Simulation summary

Within ωB97M-V//r2SCAN+rVV10, an inhibitor layer of butanal (bound by butanal + H* → C4H9O*) on Si(100)-(2×1), with one H on each dimer atom (1.18 nm² cell) (remark: r2SCAN+rVV10 missed its lab check on layers' densities and losses; this layer may not form) is found to have a number of molecules per unit area at saturation (until sites run out or further molecules gain over 0.5 eV less than the first) of 6.8 molecules per nm². Within r2SCAN-D4//ωB97X-D3(BJ), gaseous Ta(OEt)5 (name: pentaethoxotantalum) (remark: not checked against measurements; the ion is at best metastable) is found to have an electron affinity (adiabatic) of -0.31 eV and a vertical photodetachment energy of the anion of 0.48 eV. Within LAK on r2SCAN geometries, an O atom (neighbours Ga at 1.88 Å (which has 4 O), Zn at 1.93 Å (4 O), Zn at 1.95 Å (4 O), In at 2.63 Å (4 O); 3.05 Å from the defect) at an O vacancy (charge +1; the missing O was bonded to 1 In and 2 Zn; nearest metals In at 2.0 Å, Zn at 2.5 Å, Zn at 2.9 Å, Zn at 2.9 Å and Zn at 3.0 Å) in amorphous In-Ga-Zn oxide (In:Ga:Zn = 1:3:6) (remark: a learned potential made the glass; it may ionize in a larger cell; this form is never the stable one in HSE06) is found to have a s-channel spin population in the atom's projector augmented-wave sphere of 0.008 electrons and a p-electron spin moment of the atom within its PAW sphere of 0.041 electrons. An O atom (in C4O4W; bonded to C; one of 2 alike) of the adsorbed product of the step W(CO)5* → W(CO)4* + CO* (earlier: W(CO)6 dissociates at its bond to CO) on adsorbate-free Ru(0001) (coverage = 0.99/nm2) was studied in r2SCAN ΔSCF on r2SCAN+rVV10 geometries (remark: its lab check passed, but had no case like this; the product may have lower forms; a charge-transfer final state, so the main line may lie higher), where its O 1s core-level binding energy relative to E_F (calibrated against one experimental peak) equals 532.18 eV. Within DFT (PBEsol), interstitial N at the coincidence interface of Si-terminated CoSi2(111) with N-terminated wurtzite AlN(000-1) (interfacial solute density of one atom per 1.10 nm², 9:13 surface cells in coincidence at 13.9°, AlN side strained by 0.7% and 0.7%) (remark: not checked against measurements; an idealized interface, with no sites tried inside the AlN) is found to have a lowest segregation energy relative to an interstitial site in bulk CoSi2 (negative = favored) of -1.89 eV. Within PBEsol ΔSCF on r2SCAN+rVV10 geometries, an O atom (in C6H18HfMgN3O; bonded to Hf and Mg; accepting an H bond from O) of the adsorbed product of the step Mg-O-H* + Hf(NMe2)4 → Mg-O-Hf(NMe2)3* + HNMe2 (earlier: MgCp2 binds at O-H and loses Cp as CpH, then H2O replaces the grafted group's Cp with OH, releasing CpH) on (101) surface of α-cristobalite SiO2 with a single-silanol density of 4.9 nm⁻² (coverage = 0.61/nm2) (remark: not checked against measurements; the product may have lower forms) is found to have an O 1s CLS relative to O coordinated to 2 H in an isolated H2O molecule of -4.41 eV. Within DFT (r2SCAN), an O atom (bonded to 2 Ga; 3.86 Å from the defect) at an O vacancy holding two H (charge +2; as one H on metal and a hydroxyl; the missing O was bonded to 3 In and 1 Ga; nearest metals Ga at 1.7 Å, In at 2.3 Å, In at 2.6 Å, In at 2.9 Å and In at 3.3 Å) in a-In–Ga–Zn–O with cation ratio In:Ga:Zn = 3:1:1 (remark: not checked against measurements; a learned potential made the glass; without the cell's charged background, about 0.2 eV higher per unit of positive charge; with the core hole its sign may differ) is found to have an initial-state O 1s core-level binding energy shift relative to the O average in the defect-free film of -0.35 eV and a defect-induced initial-state shift in the O 1s binding energy of the same atom of 0.27 eV. Within RPBE//rev-vdW-DF2, CH3C(O)CC(CH3)O(ads) → CH3CCC(CH3)O(ads) + O(ads) on RhAl(110) with mixed Al/Rh termination (remark: not checked against measurements) is found to have a ΔE_r (each adsorbed species calculated separately) of -0.08 eV. Within HSE06 on r2SCAN geometries, a Zn atom (bonded to 4 O; 3.21 Å from the defect) at an O vacancy holding one H (charge -1; as H on metal; the missing O was bonded to 3 In and 1 Zn; nearest metals Zn at 1.5 Å, Zn at 1.7 Å, Zn at 1.8 Å, Zn at 2.4 Å and Zn at 3.2 Å) in non-crystalline InGaZnO4 (remark: such values missed their lab check; a learned potential made the glass; metals trap two of the electrons, and in HSE06 such forms are almost never as stable as charge +1; includes a lasting rearrangement of the glass) is found to have a ⁶⁷Zn C_Q of 21.2 MHz. Within r2SCAN+rVV10, single K atom on Se-deficient freestanding monolayer 1H-WSe2, two neighbouring Se atoms removed from the top surface (initial adsorption site, atom arriving from below) is found to have a Bader charge of K of 0.89 e, a μ_K (Hirshfeld) of 0.00 Bohr magnetons, a total magnetic moment of 1 Bohr magnetons and a closest K–Se distance of 3.19 Å. Slip by 1/2[1-10] on the (110) plane in cubic HfN [Fm-3m] (normal strain of −3% across the plane (negative = compressive), σ_⊥ held at the resulting value and its work included) was studied in DFT (r2SCAN) (remark: not checked against measurements), where its unstable stacking-fault energy, relaxed only along the normal equals 2006 mJ/m², its fractional slip displacement at the energy maximum, relaxed only along the plane normal equals 0.38 and its maximum restoring stress, relaxation along the plane normal only equals 32.20 GPa. gaseous ZnCl (name: zinc monochloride) was studied in CCSD(T)//ωB97X-D3(BJ) (remark: not checked against measurements), where its vertical ionisation energy (VIE) equals 8.97 eV, its IP_ad equals 8.87 eV, its electron affinity at the fixed neutral geometry equals 1.94 eV, its electron affinity (adiabatic) equals 2.15 eV and its vertical photodetachment energy of the anion equals 2.61 eV. gaseous 1-C4H8 (name: 1-butene) was studied in ωB97X-D3(BJ), where its least positive CH2 fragment charge (Hirshfeld) equals -0.02 e, its Hirshfeld charge of the most positive CH2 group equals 0.02 e, its Hirshfeld fragment charge q(CH) equals -0.02 e and its Hirshfeld fragment charge q(CH3) equals 0.02 e. Within HISS, Li on In's site in zinc-blende InP [F-43m] (net spin 1 μB at charge -1 and 0 μB at charge -2) (remark: such values missed their lab check) is found to have an effective phonon energy at charge -1, -1/-2 configuration coordinate of 14 meV, a relaxation energy in charge state -2, from the equilibrium geometry of charge state -1 of 0.54 eV, a Huang–Rhys factor on the q = -2 potential energy surface, starting from the q = -1 structure of 26, an effective phonon energy at charge -2, -1/-2 configuration coordinate of 20 meV and a free-to-bound emission linewidth at 0 K (electron capture in charge state -1) of 0.23 eV. Within HSE06 on r2SCAN geometries, an O atom (bonded to 4 Zn; 3.12 Å from the defect) at interstitial H (charge +1; as a hydroxyl; nearest metals Zn at 2.4 Å, Zn at 2.5 Å, Zn at 2.5 Å, Zn at 2.6 Å and Zn at 2.6 Å) in gallium zinc oxide (amorphous, 1 Ga per 5 Zn) (remark: such values missed their lab check; a learned potential made the glass) is found to have a ¹⁷O quadrupole coupling constant (C_Q) of -0.38 MHz. Within PBE0-D3(BJ)/SMD//B3LYP-D4, the reaction of H2O2 with Si(OH)(GeH3)(SiH3)2 in water to give H2O and Si(OH)(GeH3)(SiH3)(OSiH3) (un-ionized molecules at 1 M in pure water, without explicit solvation) (remark: checked against only a few measurements) is found to have a free-energy change ΔG from reactants to products at 25 °C of -490.8 kJ/mol. the aqueous conversion of [RuOF4(OH)]⁻ (octahedral, singlet) to [RuOF4(OH)]⁻ (octahedral, triplet) was studied in r2SCAN-D4/SMD//B3LYP-D4 with no outer waters (remark: not checked against measurements), where its standard ΔG at 25 °C equals -4.7 kJ/mol. Within r2SCAN on HSE06 geometries, the Vac_{Ti} defect in rutile TiO2 (charge -1, spin 1/2, about C1 symmetry, nucleus: O with 3 Ti at 1.89 to 2.03 Å, 2.46 Å from the atom with the most spin) (remark: this charge is never the stable one; the state is in doubt; in a test radical the isotropic part was over 25% off the all-electron value) is found to have an a_iso(¹⁷O) of -13.0 MHz and a ¹⁷O anisotropic HFCC A_aniso (A∥ = A_iso + 2A_aniso) of -6.57 MHz. the reaction BH3* → BH2* + H* on Mo(110) precovered with 5.3 Cl per nm² (1.12 nm² cell) was studied in RPBE//rev-vdW-DF2 (remark: not checked against measurements; the layer rearranges into a higher form than its reference, and a lower one may exist), where its ΔE_r (each adsorbed species calculated separately) equals -0.31 eV. Within r2SCAN+rVV10, a free-standing (010) film of 5 cation layers cut from antipolar orthorhombic (Pbca) HfO2 (indexed on a 10.0 × 5.2 × 5.0 Å cell, bare) (remark: the same calculation in HSE06 missed its lab check; the k-mesh can miss a band edge) is found to have an average bulk-referenced IP of the two surfaces of 9.29 eV. An O atom (bonded to 2 In and 1 Ga; 3.90 Å from the defect) at interstitial H (charge +1; as a hydroxyl; nearest metals Zn at 2.3 Å, In at 2.5 Å, Zn at 2.6 Å, In at 2.6 Å and In at 2.8 Å) in a-In–Ga–Zn–O with cation ratio In:Ga:Zn = 2:2:1 was studied in LAK on r2SCAN geometries (remark: such values missed their lab check; a learned potential made the glass), where its ¹⁷O quadrupole coupling constant (C_Q) equals 2.74 MHz. oxygen vacancy near the a-HfO2/a-InGaZnO4 interface (1.5 Å into the amorphous HfO2 from interface 2, total charge 0, reaction: the O vacancy + H2 → 2 H on its cations) was studied in DFT (r2SCAN) (remark: one path at one site in one model; not checked against measurements), where its energy of the transition state relative to the final state equals 1.03 eV. Within ωB97M-V//ωB97X-D3(BJ), gaseous AlH3(NMe3) (name: trihydrido(trimethylamine)aluminium) (remark: not checked against measurements) is found to have a vertical ionisation energy (VIE) of 9.79 eV and an IP_ad of 8.63 eV. the gas-phase dissociative ionization e⁻ + Ti(MeCp)I3 → TiI3⁺ + MeCp + 2 e⁻ was studied in PBE0-D3(BJ)//ωB97X-D3(BJ) (remark: not checked against measurements), where its 0 K thermochemical threshold energy equals 11.61 eV. A neutral Sb atom on Si's site in clean Si(001)-2×1, with its top layer of Ge (2.36 nm² cell) was studied in RPBE//r2SCAN+rVV10 (remark: r2SCAN+rVV10 missed its lab check; may include the trapping of the dopant's carrier), where its layer-9-to-layer-2 segregation energy, negative values favour segregation equals -0.64 eV, its segregation energy from layer 9 to layer 3 (between dimer rows), negative if favorable equals -0.35 eV, its segregation energy from the ninth to the third atomic layer (under a dimer row), negative if favourable equals -0.17 eV, its segregation energy from the ninth to the fourth atomic layer (between the dimer rows), negative if favourable equals -0.31 eV, its E_seg(9→4), site below a dimer row, negative = favourable equals -0.18 eV and its energy change on moving the atom from the ninth to the sixth layer equals -0.12 eV. Within DFT (r2SCAN), an O atom (bonded to 3 Ga; 3.55 Å from the defect) at interstitial H (charge +1; as a hydroxyl; nearest metals Ga at 2.4 Å, Zn at 2.4 Å, Ga at 2.6 Å, Ga at 3.1 Å and Ga at 3.2 Å) in gallium zinc oxide (amorphous, 5 Ga per 1 Zn) (remark: not checked against measurements; a learned potential made the glass; without the cell's charged background, about 0.2 eV higher per unit of positive charge; with the core hole its sign may differ) is found to have an initial-state O 1s core-level binding energy shift relative to the O average in the defect-free film of 0.08 eV and a defect-induced initial-state shift in the O 1s binding energy of the same atom of 0.42 eV. Within PBEsol (partly with r2SCAN force constants) + T-matrix and Boltzmann transport, the F_{C} defect in diamond (C) (1 × 10²⁰ cm⁻³ defects in the +2 charge state, 1 unpaired electron each, excluding scattering by free carriers) (remark: the same calculation in r2SCAN missed its lab check on dopants that give free carriers; leaves out scattering by the defect's spin or reorientation; from a small supercell, whose images affect the defect strongly; rough, as a distortion around the defect is nearly unstable; rough, as it relaxed to another structure than r2SCAN's; that move may be an artifact of one k-point) is found to have a κ_L at 200 K of 1100 W m⁻¹ K⁻¹, a κ_L at 400 K of 521 W m⁻¹ K⁻¹ and a κ_L at 600 K of 431 W m⁻¹ K⁻¹. Within DFT (r2SCAN), interstitial O in amorphous In-Zn oxide (In:Zn = 1:3) (at a site where it rests at charge 0 as a peroxide ion, with O bonded to Zn at 1.99 Å, In at 2.20 Å, In at 2.52 Å, and O bonded to Zn at 1.95 Å, In at 2.14 Å, Fermi level at the conduction band minimum, against ½O2) (remark: a learned potential made the glass; not checked against measurements, and a related check on crystals missed; one site in one model) is found to have a defect formation energy E^f[X^q] for q = 0 of 0.73 eV and a defect formation energy E^f[X^q] for q = -2 of 0.15 eV. The Sb_{Si} defect in sinoite (Si2N2O) (charge 0, spin 1/2, about C1 symmetry, nucleus: Si with 1 O at 1.63 Å and 3 N at 1.69 to 1.72 Å, 3.07 Å from the atom with the most spin) was studied in DD-PBE0 on HSE06 geometries (remark: the isotropic part lacks core polarization), where its ²⁹Si a_iso equals 8.83 MHz and its axial component b of the ²⁹Si hyperfine tensor (A∥ = a + 2b) equals -0.81 MHz. A surface Al atom (bonded to 3 N, and to C of the adsorbate; level with the adsorbate-free surface's top heavy atom) beside reacted AlMe3 (split into C2H6Al (on Al and N) and CH3 (on Al)) on bare AlN(10-10) (coverage 1.08 per nm²) was studied in PBEsol ΔSCF on r2SCAN+rVV10 geometries (remark: its lab check passed, but had no case like this; its calibration, in a metal, may not carry over; other products may be lower), where its binding energy E_b of the aluminum 2p3/2 level with respect to the vacuum level of the surface without adsorbates (calibrated to one measured line) equals 78.21 eV. Within rev-vdW-DF2, adsorbed WCl6 on bare W(110) (coverage 0.88 per nm², reacted: split into WCl4 (on W) and 2 × Cl (on W), 2 W-Cl bonds opened) is found to have a shortest bond from adsorbate W to surface W of 2.58 Å. Within transition-state theory on optB88-vdW//r2SCAN+rVV10, bis(ethylcyclopentadienyl)ruthenium adsorbed on a full inhibitor layer of benzenethiol (bound by PhSH → C6H5S* + ½ H2; 2.8 per nm²) on bare TiN(100) slab (supercell area of 1.78 nm²) (remark: not checked against measurements; with estimated vibrations) is found to have an activation energy for molecular desorption from the Arrhenius equation at 250 °C of 0.88 eV, a lg(k_des/s⁻¹), molecular desorption, T = 150 °C of 7.7, a lg(k_des/s⁻¹), molecular desorption, T = 250 °C of 9.7 and a lg(k_des/s⁻¹), molecular desorption, T = 350 °C of 11.1.